CH3ClN4O4 [P21/c]; r2SCAN+rVV10; nearest neighbours (H–N) 1.03 Å; nearest neighbours (C–H) 1.08 Å; nearest neighbours (N–N) 1.28 Å; nearest neighbours (Cl–O) 1.44 Å